Computed values

compound; space group; system; theory; remark; result
reduced-density amorphous InGaZnO4 (ρ = 5.53 g cm⁻³); -; O atom (bonded to 1 In, 1 Ga and 1 Zn at 1.81 to 2.07 Å), melt-quench model no. 2, without defects; r2SCAN meta-GGA; "such values missed their lab check; a learned potential made the glass"; "C_Q(¹⁷O) 4.89 MHz; EFG asymmetry parameter η 0.68"
diamond cubic Si; Fd-3m; Al on Si's site next to interstitial H, in its lowest form at each charge; HSE06 hybrid DFT; -; "change in defect formation energy at -1.5% volumetric strain under hydrostatic deformation, charge state 0 111 meV; change in defect formation energy at +1.5% volumetric strain under hydrostatic deformation, charge state 0 -112 meV; ΔEf at -2% biaxial strain in the (001) plane, lowest-energy defect orientation, q = 0 157 meV; formation enthalpy change of the defect in charge state 0 with uniaxial loading along [110] to -1% strain, preferred orientation 32 meV; formation enthalpy change of the defect in charge state 0 with uniaxial loading along [110] to +1% strain, preferred orientation -56 meV"
gas-phase reaction TiHCl3 → TiHCl2 + Cl; -; -; a collision-limit estimate on ωB97M-V//PBE0-D3(BJ); not checked against measurements; "maximum possible log10 k∞ at 200 °C, k∞ in s⁻¹ -25.6; maximum possible log10 k∞ at 300 °C, k∞ in s⁻¹ -18.1; maximum possible log10 k∞ at 400 °C, k∞ in s⁻¹ -12.9"
the rock-salt TiC(001) / bcc Mo(110) junction; -; listed from the bottom up, matched at 5:7 surface cells, strained by up to 1.5%, each crystal's close-packed rows turned from the last one's by 9°; r2SCAN meta-GGA; "this method missed its lab check; an idealized interface"; Wad (Mo on TiC) 3.43 J/m2
gaseous MoCl(CO)2⁻; -; triplet, anion of: dicarbonylchloromolybdenum; ωB97X-D3(BJ); -; "R_Mo–Cl 2.419 Å; Mo–C distance (center to ligand) 1.908 Å; C–Mo–C interatomic angle 71 °; smallest C–Mo–Cl valence angle 144 °; widest C–Mo–Cl angle 145 °"
F-terminated m-ZrO2(-111) (18.0 F nm⁻²); -; reaction Zr* + 4 F* + HNMe2(g) → Zr vacancy + ZrF3(NMe2)(g) + HF(g) at a top Zr atom (originally bonded to already come out onto the surface, 6.4 Å from its site, and has 6 F), reconstructed surface, 1.33 nm² cell; ωB97M-V//r2SCAN+rVV10; "r2SCAN+rVV10 missed its lab check on which materials etch; the surface has many rebuilt forms, and lower ones may exist; the surface is metastable, as it has a lower form"; overall reaction energy per removed atom 3.68 eV
gas-phase dissociative electron attachment e⁻ + 4-MeOC6H4NH2 → C6H6NO (SMILES Nc1ccc([O])cc1) + CH3⁻; -; parent molecule: 4-methoxyaniline; ωB97M-V//ωB97X-D3(BJ); not checked against measurements; thermochemical threshold at 0 K 2.35 eV
the gas-phase addition OsO4 + SiH4 → OsO2(SiH3O)(OH); -; -; PW6B95-D3(BJ)//ωB97X-D3(BJ); not checked against measurements; activation enthalpy at 298 K relative to the separated reactants on the singlet surface 61.9 kJ/mol
bare Ru(0001); -; "trichloro(cyclopentadienyl)hafnium adsorbed on a full inhibitor layer of butanethiol (bound by BuSH → C4H9S* + ½ H2; 5.7 per nm²), less one molecule per cell,, 1.57 nm² cell, gas at 10 Pa"; transition-state theory on r2SCAN+rVV10; "not checked against measurements; with estimated vibrations"; log10 of the equilibrium fractional coverage by the intact molecule at 250 °C, ignoring reactions -9.1
bare Co(0001); -; "surface Co atom (bonded to 9 Co, and to Cl of the adsorbate; 0.1 Å above the adsorbate-free surface's top heavy atom; one of 3 alike) beside reacted AlMe2Cl (split into CH3Al (on Co), CH3 (on Co) and Cl (on Co)), coverage 1.19 per nm²"; r2SCAN ΔSCF on r2SCAN+rVV10 geometries; "its lab check passed, but had no case like this; its calibration, in a metal, may not carry over; other products may be lower; about the mean of a spin-split line"; Co 2p3/2 BE (vs. EF, one-point calibration to experiment) 778.27 eV
bare NiSi(010), in the setting Pnma, whose b is the shortest axis; -; "S atom (in OS; bonded to O, and to Si and Ni of the surface) of reacted SOCl2 (split into OS (on Ni and Si) and 2 × Cl (on Si)), coverage 0.89 per nm²"; PBEsol ΔSCF on r2SCAN+rVV10 geometries; "its lab check passed, but had no case like this; the thin slab distorts; the surface is metastable, as it has a lower form; other products may be lower"; S 2p3/2 BE (vs. EF, one-point calibration to experiment) 162.85 eV
gaseous IrF(CO)2⁺; -; doublet, cation of: dicarbonylfluoroiridium; ωB97X-D3(BJ); -; "R_Ir–F 1.865 Å; distance from the Ir centre to the nearest ligand C atom 1.862 Å; longest Ir(center)–C(ligand) distance 1.935 Å; C–Ir–C interatomic angle 86 °; smallest C–Ir–F valence angle 113 °; widest C–Ir–F angle 161 °"
heavily germanium-doped 3C-SiC (F-43m, doping concentration 1.8×10²¹ cm⁻³, 3.7% C-site substitution); -; neutral dopants arranged periodically, cell fixed to the undoped r2SCAN cell; r2SCAN meta-GGA; not checked against measurements; "average linear lattice strain if the cell were allowed to relax 1.037 %; relative change in lattice parameter per unit dopant concentration 5.79 Å³; calculated lattice-strain contribution to the doping-induced band gap change 0.020 eV"
w-Al0.75Sc0.25N:La with La at 8.33% of cation sites; -; (0001) thin film under +3% biaxial strain, one quasirandom Al32Sc12La4N48 supercell; DFT (PBEsol); not checked against measurements; vL along c at constant D 7.75 km/s
the gas-phase dissociative ionization e⁻ + C2H4 → C2H3⁺ + H + 2 e⁻; -; parent molecule: ethylene; r2SCAN-D4//ωB97X-D3(BJ); -; thermochemical threshold at 0 K 13.22 eV
the gas-phase ligand exchange WF6 + SiH2I2 → WF5I + SiH2FI; -; -; PW6B95-D3(BJ)//ωB97X-D3(BJ); not checked against measurements; activation enthalpy at 298 K relative to the separated reactants on the singlet surface 110.1 kJ/mol